We ran vdW-DF-C09 on GeSb2Se4 (R3m) and found that its E − E(I4̄m2) is -98.30 meV/atom.

We ran DFT-r2SCAN on hexagonal SiGe (P6₃/mmc) (remark: doubtful: it includes the strain energy of another functional's geometry) and found that its E − E(I4̄m2) is 22.93 meV/atom.

We ran SCAN on PbGa (Pm-3m) (remark: doubtful) and found that its E − E(I4̄m2) is -24.74 meV/atom.

When hexagonal SnGe (P6₃/mmc) is calculated with DFT-r2SCAN (remark: doubtful: it includes the strain energy of another functional's geometry), the E − E(I4̄m2) is 21.05 meV/atom.

When monoclinic Li₂NiCuO₄ (P2/m) is calculated with DFT-PBE (remark: doubtful: it includes the strain energy of another functional's geometry), the E − E(I4̄m2) is -18.41 meV/atom.

When SiSn (F-43m) is calculated with optB88-vdW, the E − E(I4̄m2) is -231.9 meV/atom.

When PbSi (F-43m) is calculated with DFT-PBEsol (remark: doubtful: it includes the strain energy of another functional's geometry), the E − E(I4̄m2) is -48.10 meV/atom.

We ran GFN1-xTB (tight binding) on cubic SnSi₂ (Fm3̄m) and found that its E − E(I4̄m2) is 668.7 meV/atom.

We ran WC on rock-salt aluminium antimonide (remark: doubtful) and found that its E − E(I4̄m2) is -35.14 meV/atom.

When TiVO4 (Imm2) is calculated with WC (remark: doubtful: it includes the strain energy of another functional's geometry), the E − E(I4̄m2) is 1.37 meV/atom.

When rutile-type silicon(IV) oxide is calculated with non-SCC DFTB (tight binding), the E − E(I4̄m2) is 154.4 meV/atom.

We ran DFT-PBE on HfZrO4 (Cmmm) (remark: doubtful: it includes the strain energy of another functional's geometry) and found that its E − E(I4̄m2) is 25.55 meV/atom.

We ran DFT-PBE on cristobalite-type germanium oxide (P4₁2₁2) and found that its E − E(I4̄m2) is -3.62 meV/atom.

We ran PET-OMAD-S (machine-learned potential) on hexagonal SiGa (P6₃/mmc) and found that its E − E(I4̄m2) is 88.71 meV/atom.

When tetragonal WVO₄ (I4̄m2) (relaxed from F₂₂₂) is calculated with LAK (remark: doubtful: it includes the strain energy of another functional's geometry), the E − E(I4̄m2) is -0.17 meV/atom.

When rhombohedral PbSn (R3̄m) is calculated with MACE-MPA-0 (machine-learned potential), the E − E(I4̄m2) is -61.09 meV/atom.

We ran DFT (LDA) on rhombohedral GeSb₂Te₄ (GST-124) (R3m) (remark: doubtful: it includes the strain energy of another functional's geometry) and found that its E − E(I4̄m2) is -92.75 meV/atom.